Computed values

formula	space group	case	theory	remark	result	measured
ZrSSe	-	sheet	HSE06@PBE	-	IP 6.19 eV	-
CGe₃Ru₄	No. 146	-	HSE	doubtful: the step to a band edge, which was taken from another method's bands, may not hold here	calculated band gap 0.51 eV	-
AlBPSb	R3m	-	GGA-PBE	-	lowest zone-center optical phonon frequency (negative if imaginary) 99.39 cm-1; average high-frequency dielectric constant 10.64; orientationally averaged refractive index in the long-wavelength limit 3.262	-
AlGaIn₂O₆	No. 8	-	GGA-PBEsol	-	formation enthalpy -1.99 eV atom⁻¹	-
AlCuNi	No. 8	-	r²SCAN	-	calculated band gap 0.00 eV	-
BrMg₂P	No. 160	ε_biax = -3% in the (112̄0) plane	GGA-PBEsol	doubtful: the gap is so narrow that the bands may be inverted	m_h* (harmonic average over directions) 0.283 m_e	-
CuIn2GeO6	P-6m2	-	MACE-MPA-0 (machine-learned potential)	-	compression modulus 147 GPa	-
C₆Nb₅Ta	No. 174	-	MACE-MPA-0 (machine-learned potential)	without LO-TO splitting	highest optical phonon frequency at Γ 654 cm-1	-
Ge₅Si₃	No. 8	+3% biaxial strain in (001), no Poisson relaxation	r²SCAN	-	mean nearest-neighbour (NN) spacing 2.433 Å; shortest bond length from Si to its first coordination sphere 2.421 Å; longest Si–X distance (X = first-shell neighbor) 2.466 Å	-
WNbS2Se2	P3m1	-1.5% biaxial strain in the (0001) plane	PBE+D3(BJ)	-	unit-cell edge length a 3.237 Å; unit-cell parameter c 12.40 Å; volumetric mass density 7.359 g/cm³; mean nearest-neighbour (NN) spacing 2.468 Å; shortest bond length from S to its first coordination sphere 2.414 Å; longest S–X distance (X = first-shell neighbor) 2.435 Å	-
cubic cadmium(II) selenide	No. 216	same cell size and shape as HgSe	Stillinger-Weber (force field)	-	compression modulus 51 GPa	unstrained CdSe (P63mc): bulk modulus = 53 GPa
GaInPSb	No. 156	-	PET-OMAD-S (machine-learned potential)	-	average volume per atom 26.8 Å³ per atom	-
AgAl₁₀CuNb₂Ta₂	No. 139	+3% biaxial strain in (001), no Poisson relaxation	GGA-PBE	doubtful: the average over energy may be far from the value at the Fermi level itself, and can even change the other way	mean density of states in a window of roughly ±0.4 eV centred on E_F 0.603 states/eV per atom	-
Ag₆GaSb	No. 25	-	GGA-PBEsol	without LO-TO splitting	highest optical phonon frequency at Γ 164 cm-1	-
H₅Zr₄	No. 111	-	PET-OMat-S (machine-learned potential)	-	average volume per atom 11.8 Å³ per atom	-
Ni₂PdPtSi₄	No. 6	+2.4% biaxial strain in (010), no Poisson relaxation	GGA-PBEsol	-	mean density of states in a window of roughly ±0.2 eV centred on E_F 0.290 states/eV per atom; mean in-plane stress σ_∥ (positive = tensile) 8.434 GPa	-